| formula | space group | functional | result |
|---|---|---|---|
| Ca$_{2}$Pt$_{4}$AgSb$_{3}$ | No. 115 | r²SCAN | Ca 3d partial density of states at the Fermi level per eV per Ca atom 0.27; Pt 5d partial density of states at the Fermi level per eV per Pt atom 0.32; Ag 4d partial density of states at the Fermi level per eV per Ag atom 0.054; Sb 5s partial density of states at the Fermi level per eV per Sb atom 0.044; Sb 5p partial density of states at the Fermi level per eV per Sb atom 0.41 |
| C14H10N2O6V | P-1 | HSE06 | calculated minimum direct energy gap 3.55 eV |